PBEsol ΔSCF on HSE06 geometries gives a Si atom (bonded to 1 H at 1.49 Å and 3 Si at 2.35 to 2.38 Å; 4.2 Å from the defect's centre; 0.9 Å into the Si from the interface) at interstitial H (charge +1; 0.1 Å into the amorphous SiO2 from the interface) in a stack of SiO2 on (110)-oriented Si (remark: atoms' shifts narrowly missed their lab check; one small model of the interface; atoms move off their sites; the frozen core made Si's shifts 12% too large in test molecules) a Si 2p XPS chemical shift from the mean binding energy inside the defect-free silicon of 0.35 eV, a ΔE_init(Si 2p) relative to the mean binding energy inside the defect-free Si of 0.07 eV and a final-state contribution to the Si 2p core-level shift relative to the mean line inside defect-free Si of 0.28 eV. PBEsol ΔSCF on HSE06 geometries gives a Si atom (bonded to 3 O at 1.63 to 1.65 Å and 1 Si at 2.52 Å; 1.3 Å from the defect's centre; 4.7 Å into the amorphous SiO2 from the interface) at an O vacancy (charge 0; 5.6 Å into the amorphous SiO2 from the interface) in a stack of SiO2 on Si0.75Ge0.25(001) strained to Si (remark: atoms' shifts narrowly missed their lab check; one small model of the interface; the alloy is an ordered stand-in; the frozen core made Si's shifts 12% too large in test molecules) a ΔE_B(Si 2p) relative to the same atom in the defect-free system of -0.59 eV, an initial-state term of ΔE_B(Si 2p) relative to the same atom in the defect-free model of -0.04 eV and a screening part of the defect-induced Si 2p core-level shift (same atom, with vs. without the defect) of -0.55 eV. r2SCAN ΔSCF on HSE06 geometries gives a Si atom (bonded to 1 O at 1.67 Å, 2 Si at 2.36 to 2.37 Å and 1 Hf at 2.79 Å; 1.3 Å from the defect's centre; 0.4 Å into the Si from the interface) at an O vacancy (charge 0; 0.4 Å into the amorphous HfSiO4 from the interface) in a stack of HfSiO4 on Si(001) (remark: atoms' shifts narrowly missed their lab check; one small model of the interface; the frozen core made Si's shifts 12% too large in test molecules) a Si 2p XPS chemical shift from the mean binding energy inside the defect-free silicon of 0.29 eV. r2SCAN ΔSCF predicts that an O interstitial neighboring a Si-on-C antisite in 4H-silicon carbide (4H polytype, charge 0, on the C site with 4 Si at 1.89 Å, atom: Si with 1 O at 1.61 Å and 3 Si at 2.11 to 2.14 Å, part of the defect) (remark: such values missed their lab check; the frozen core may make Si's shifts 10 to 20% too large) has a Si 2p core-level binding energy shift relative to the average over Si sites in the perfect crystal of -2.29 eV, a Si 2p BE shift due to initial-state effects, relative to the pristine bulk value averaged over Si sites of -2.12 eV and a final-state contribution to the Si 2p core-level shift relative to the average over Si sites in the perfect crystal of -0.17 eV. HSE06 ΔSCF gives a Si atom (bonded to 3 N at 1.74 to 1.77 Å and 1 Se at 2.19 Å; bonded to the added Se; 6.0 Å into the amorphous Si3N4 from the other interface) at an N dangling bond (backed by two Si) with Se in place of the N (charge 0; 5.6 Å into the amorphous Si3N4 from the interface) in a stack of SiO2-covered Si3N4 (remark: atoms' shifts narrowly missed their lab check; one small model of the interface; the frozen core made Si's shifts 12% too large in test molecules) a ΔE_B(Si 2p) relative to the same atom in the defect-free system of -0.32 eV. HSE06 ΔSCF predicts that a Si atom (bonded to 3 O at 1.62 to 1.63 Å and 1 Si at 2.60 Å; 1.3 Å from the defect's centre; 3.5 Å into the amorphous SiO2 from the interface) at an O vacancy (charge 0; 3.4 Å into the amorphous SiO2 from the interface) in a stack of monoclinic HfO2(001) on amorphous SiO2 (remark: atoms' shifts narrowly missed their lab check; one small model of the interface; the frozen core made Si's shifts 12% too large in test molecules) has a Si 2p CLS vs. mean BE inside defect-free a-SiO2 of -0.53 eV. r2SCAN ΔSCF on HSE06 geometries gives a Si atom (bonded to 3 Si at 2.35 to 2.63 Å and 1 Ge at 2.40 Å; 2.1 Å from the defect's centre; 2.1 Å into the Si0.5Ge0.5 from the interface) at a Ge vacancy (charge -2; 3.5 Å into the Si0.5Ge0.5 from the interface) in a stack of pseudomorphic Si0.5Ge0.5 on Si(001) (remark: atoms' shifts narrowly missed their lab check; one small model of the interface; the frozen core made Si's shifts 12% too large in test molecules) a ΔE_B(Si 2p) relative to the same atom in the defect-free system of -0.73 eV. HSE06 ΔSCF on r2SCAN geometries predicts that Ge-site Si neighboring Ge-site Si in rutile germanium dioxide (P42/mnm) (charge 0, atom: Si with 6 O at 1.79 to 1.88 Å, part of the defect) (remark: such values missed their lab check; the frozen core may make Si's shifts 10 to 20% too large) has a Si 2p BE shift referenced to the silicon-on-germanium defect with charge 0 of 0.03 eV. HSE06 ΔSCF gives a Si atom (bonded to 1 O at 1.67 Å and 2 Si at 2.38 Å; 2.1 Å from the defect's centre; 1.9 Å into the Si from the interface) at a Si vacancy (charge 0; 0.4 Å into the Si from the interface) in a stack of HfO2 on (001)-oriented Si (remark: atoms' shifts narrowly missed their lab check; one small model of the interface; the frozen core made Si's shifts 12% too large in test molecules) a ΔE_B(Si 2p) relative to the same atom in the defect-free system of 1.27 eV. HSE06 ΔSCF gives a Si atom (bonded to 4 O at 1.59 to 1.77 Å; 2.9 Å from the defect's centre; 1.5 Å into the amorphous SiO2 from the Si/SiO2 interface at the channel's lower face) at an O vacancy (charge +2; 2.3 Å into the amorphous SiO2 from the SiO2/Hf0.5Zr0.5O2 interface nearest the channel's lower face) in a stack of Hf0.5Zr0.5O2 on SiO2/Si(001) (remark: atoms' shifts narrowly missed their lab check; one small model of the interface; includes a wider rearrangement of the stack; atoms move off their sites; the frozen core made Si's shifts 12% too large in test molecules; includes this model's interface dipole) a Si 2p XPS chemical shift from the mean binding energy inside the defect-free silicon of 4.51 eV. r2SCAN ΔSCF on HSE06 geometries predicts that a Si atom (bonded to 2 Si at 2.33 to 2.34 Å, 1 Al at 2.37 Å and 1 Ge at 2.44 Å; bonded to the added Al; 1.7 Å into the Si0.75Ge0.25 from the Si0.75Ge0.25/SiO2 interface at the channel's upper face) at a Si dangling bond (backed by one Ge, one O and one Si) with Al in place of the Si (charge 0; 0.7 Å into the Si0.75Ge0.25 from the Si0.75Ge0.25/SiO2 interface at the channel's upper face) in a stack of HfO2/SiO2/Si0.75Ge0.25(001) (channel strained to Si) (remark: atoms' shifts narrowly missed their lab check; one small model of the interface; the alloy is an ordered stand-in; the frozen core made Si's shifts 12% too large in test molecules) has a Si 2p binding energy shift referenced to the average in the interior of defect-free Si0.75Ge0.25 of -0.42 eV. r2SCAN ΔSCF gives a H interstitial neighboring In-site Si in CuAu-I ordered In0.5Ga0.5As (P-4m2) (In and Ga in alternate (001) planes (the real alloy is mostly random), charge 0, atom: Si with 1 H at 1.52 Å and 4 As at 2.39 to 2.91 Å, part of the defect) (remark: such values missed their lab check; one k-point can split like atoms by about 0.3 eV; the frozen core may make Si's shifts 10 to 20% too large) a Si 2p BE shift referenced to the silicon-on-gallium defect with charge +1 of -0.78 eV, an initial-state contribution to the Si 2p core-level shift relative to substitutional Si on the Ga site in charge state +1 of -0.85 eV and a final-state component of the Si 2p CLS (vs. Si_Ga with q = +1) of 0.07 eV. HSE06 ΔSCF predicts that a Si atom (bonded to 1 H at 1.80 Å and 3 C at 1.81 Å; bonded to the added H; 3.8 Å into the 4H-SiC from the interface at the Si face (0001) of 4H-SiC) at interstitial H (charge +1; 2.0 Å into the 4H-SiC from the interface at the Si face (0001) of 4H-SiC) in a stack of nitrided SiO2 on the (0001) and (000-1) faces of 4H-SiC (remark: atoms' shifts narrowly missed their lab check; one small model of the interface; the frozen core made Si's shifts 12% too large in test molecules) has a ΔE_B(Si 2p) relative to the same atom in the defect-free system of 1.23 eV. PBEsol ΔSCF on HSE06 geometries gives a Si atom (bonded to 2 O at 1.60 to 1.61 Å, 1 N at 1.84 Å and 1 Si at 2.48 Å; 1.5 Å from the defect's centre; 0.9 Å into the amorphous SiO2 from the interface) at an O vacancy (charge 0; 1.4 Å into the amorphous SiO2 from the interface) in a stack of SiO2 layer on the (1-100) surface of GaN (remark: atoms' shifts narrowly missed their lab check; one small model of the interface; the frozen core made Si's shifts 12% too large in test molecules) a Si 2p CLS vs. mean BE inside defect-free a-SiO2 of -1.38 eV, an initial-state contribution to the Si 2p core-level shift relative to the mean line position inside defect-free amorphous SiO2 of -0.34 eV and a Si 2p final-state shift, referenced to the mean peak position in the interior of the pristine amorphous SiO2 of -1.04 eV. HSE06 ΔSCF gives a Si atom (bonded to 4 C at 1.86 to 1.91 Å; 3.6 Å from the defect's centre; 3.3 Å into the 4H-SiC from the interface at the Si face (0001) of 4H-SiC) at interstitial H (charge -1; 5.2 Å into the 4H-SiC from the interface at the Si face (0001) of 4H-SiC) in a stack of Al2O3 on 4H-SiC(0001) (remark: atoms' shifts narrowly missed their lab check; one small model of the interface; the frozen core made Si's shifts 12% too large in test molecules) a ΔE_B(Si 2p) relative to the same atom in the defect-free system of -0.41 eV. HSE06 ΔSCF predicts that a Si atom (bonded to 5 O at 1.69 to 1.79 Å; bonded to the added O; 2.1 Å into the amorphous SiO2 from the interface) at interstitial O (charge -2; 1.6 Å into the amorphous SiO2 from the interface) in a stack of amorphous SiO2 on amorphous InGaZnO4 (remark: atoms' shifts narrowly missed their lab check; one small model of the interface; includes a wider rearrangement of the stack; atoms move off their sites; the frozen core made Si's shifts 12% too large in test molecules) has a Si 2p CLS vs. mean BE inside defect-free a-SiO2 of -0.97 eV. r2SCAN ΔSCF on HSE06 geometries predicts that a Si atom (bonded to 1 H at 1.72 Å and 4 Si at 2.33 to 2.53 Å; bonded to the added H; 7.4 Å into the Si from the Si/SiO2 interface at the channel's upper face) at interstitial H (charge -1; 7.4 Å into the Si from the Si/SiO2 interface at the channel's lower face) in a stack of ZrO2 on SiO2/Si(001) (remark: atoms' shifts narrowly missed their lab check; one small model of the interface; the frozen core made Si's shifts 12% too large in test molecules) has a ΔE_B(Si 2p) relative to the same atom in the defect-free system of -0.44 eV. r2SCAN ΔSCF on HSE06 geometries gives a Si atom (bonded to 1 H at 1.47 Å, 2 O at 1.64 to 1.68 Å and 1 N at 1.76 Å; bonded to the added H; 1.7 Å into the amorphous Si4O5N2 from the interface) at an O vacancy with added H (charge 0; spin moment 1 μB; 0.3 Å into the amorphous Si4O5N2 from the interface) in a stack of Si4O5N2 on (001)-oriented Si (remark: atoms' shifts narrowly missed their lab check; one small model of the interface; the mean of any spin-split line; the frozen core made Si's shifts 12% too large in test molecules) a ΔE_B(Si 2p) relative to the same atom in the defect-free system of -0.65 eV. PBEsol ΔSCF on HSE06 geometries gives a Si atom (bonded to 4 N at 1.64 to 1.81 Å; 1.6 Å from the defect's centre; 4.3 Å into the amorphous Si3N4 from the interface at the N face (000-1) of Al0.25Ga0.75N) at an N dangling bond (backed by two Si) (charge -1; 3.5 Å into the amorphous Si3N4 from the interface at the N face (000-1) of Al0.25Ga0.75N) in a stack of slab of Al0.25Ga0.75N with Si3N4-covered polar faces (remark: atoms' shifts narrowly missed their lab check; one small model of the interface; the frozen core made Si's shifts 12% too large in test molecules) a Si 2p CLS vs. mean BE inside defect-free a-Si3N4 of -0.96 eV, an initial-state contribution to the Si 2p core-level shift relative to the mean line position inside defect-free amorphous Si3N4 of -0.97 eV and a Si 2p final-state shift, referenced to the mean peak position in the interior of the pristine amorphous Si3N4 of 0.01 eV. r2SCAN ΔSCF on HSE06 geometries predicts that a Si atom (bonded to 3 Si at 2.35 to 2.37 Å and 1 Ge at 2.40 Å; 2.4 Å from the defect's centre; 7.6 Å into the Si0.75Ge0.25 from the other interface) at interstitial H (charge -1; 7.7 Å into the Si0.75Ge0.25 from the interface) in a stack of Si strained to the in-plane lattice of Si0.75Ge0.25(001) (remark: atoms' shifts narrowly missed their lab check; one small model of the interface; the frozen core made Si's shifts 12% too large in test molecules) has a ΔE_B(Si 2p) relative to the same atom in the defect-free system of -0.32 eV. r2SCAN ΔSCF on HSE06 geometries gives a Si atom (bonded to 4 N at 1.69 to 1.90 Å; 3.3 Å from the defect's centre; 1.4 Å into the amorphous Si3N4 from the interface) at an N vacancy (charge +1; 1.2 Å into the amorphous Si3N4 from the interface) in a stack of Si3N4 on (111)-oriented Si (remark: atoms' shifts narrowly missed their lab check; one small model of the interface; atoms move off their sites; the frozen core made Si's shifts 12% too large in test molecules) a ΔE_B(Si 2p) relative to the same atom in the defect-free system of 0.80 eV. PBEsol ΔSCF on r2SCAN geometries predicts that Ga on In's site next to Si on In's site in bixbyite In2O3 (Ia-3) (charge +1, on the In site with 6 O at 2.13 to 2.23 Å, atom: Si with 4 O at 1.67 to 1.70 Å, part of the defect) (remark: such values missed their lab check; the frozen core may make Si's shifts 10 to 20% too large) has a Si 2p BE shift referenced to the silicon-on-indium defect with charge +1 of -0.52 eV.